DFT results

bare (101̄0) face of GaN, surface Ga atom (bonded to 3 N, and to O of the adsorbate; level with the adsorbate-free surface's top heavy atom; Ga-N 1.91 to 1.98 Å, Ga-adsorbate O 1.87 Å) beside reacted hexafluoroacetylacetone (enol) (split into C5HF6O2 (on Ga and N) and H (on N)), adsorbed at an areal density of 1.01/nm² by HSE06 ΔSCF on r2SCAN+rVV10 geometries (remark: its lab check passed, but had no case like this; its calibration, in a metal, may not carry over; other products may be lower) → BE(Ga 2p3/2) relative to E_vac of the surface prior to adsorption (single-line experimental calibration) 1122.32 eV
bare Rh(111) slab, Ga atom (bonded to 3 Cl, and to Rh of the surface) of intact adsorbed GaCl3, adsorbed at an areal density of 1.01/nm² by r2SCAN ΔSCF on r2SCAN+rVV10 geometries (remark: its lab check passed, but had no case like this; its calibration, in a metal, may not carry over; at best metastable, as a reacted form is lower) → BE(Ga 2p3/2) relative to the Fermi edge with single-line experimental calibration 1116.77 eV
hydroxylated cubic bixbyite In₂O₃(111) (3.4 bridging OH/nm²), Ga atom (in C4H10Ga; bonded to 2 C, and to 2 O of the surface) of the adsorbed product of the step O-H* + GaEt3 → O-GaEt2* + C2H6, adsorbed at an areal density of 0.56/nm² by HSE06 ΔSCF on r2SCAN+rVV10 geometries (remark: its lab check passed, but had no case like this; its calibration, in a metal, may not carry over; the product may have lower forms) → BE(Ga 2p3/2) relative to E_vac of the surface prior to adsorption (single-line experimental calibration) 1120.94 eV
bare In0.5Ga0.5As(110), surface Ga atom (bonded to 3 As, and to O of the adsorbate; 2.6 Å below the adsorbate-free surface's top heavy atom) beside intact adsorbed O2, coverage 0.69 per nm² by HSE06 ΔSCF on r2SCAN+rVV10 geometries (remark: its lab check passed, but had no case like this; the alloy is an ordered stand-in; its calibration, in a metal, may not carry over; a bond of the surface opens) → BE(Ga 2p3/2) relative to E_vac of the surface prior to adsorption (single-line experimental calibration) 1121.94 eV